[HSE06 ΔSCF on r²SCAN+rVV10 geometries] amorphous SiO2 surface with OSiMe3 and OH densities of 2.1 and 2.1 nm⁻², respectively, C atom (in C5H9N2, which has no bond to the surface; bonded to 3 H and N; C-N 1.46 Å) of reacted 1,3-dimethylimidazol-2-ylidene (turned into C5H9N2 (with H from the slab, with no bond to the surface)), coverage 0.69 per nm² (remark: its lab check passed, but had no case like this; one small patch, and a learned potential made the glass; the surface is metastable, as it has a lower form; other products may be lower): C 1s BE (vs. E_vac of the adsorbate-free surface, one-point calibration to experiment) = 291.80 eV
[r²SCAN ΔSCF on r²SCAN+rVV10 geometries] bare Ge(100), with buckled dimers (p(2×2)), C atom (bonded to 3 H and N; one of 2 alike) of intact adsorbed HNMe2, coverage 0.78 per nm²: C 1s BE (vs. E_vac of the adsorbate-free surface, one-point calibration to experiment) = 291.13 eV
[PBEsol ΔSCF on r²SCAN+rVV10 geometries] AlN(0001) with 3/4 ML of F (1 ML = one per top-layer Al atom), C atom (bonded to H and 2 C; C-C 1.39 Å) of intact adsorbed aniline, coverage 1.00 per nm² (remark: its lab check passed, but had no case like this; the slab has an unscreened polarization field; the slab's own field lowers the top's lines by roughly 0.55 eV against the substrate's; a bond of the surface opens): C 1s BE (vs. E_vac of the adsorbate-free surface, one-point calibration to experiment) = 290.85 eV
[r²SCAN ΔSCF on r²SCAN+rVV10 geometries] hydroxylated monoclinic ZrO2(-111), with 4.5 bridging OH per nm², C atom (bonded to 3 H and Pt; one of 3 alike) of intact adsorbed Pt(MeCp)Me3, coverage 0.75 per nm² (remark: its lab check passed, but had no case like this): C 1s BE (vs. E_vac of the adsorbate-free surface, one-point calibration to experiment) = 288.70 eV